## Pd2Cu3Ni2 (space group R3m, No. 160)
SevenNet-0 (machine-learned potential) results
atomic volume: 12.8 Å³ per atom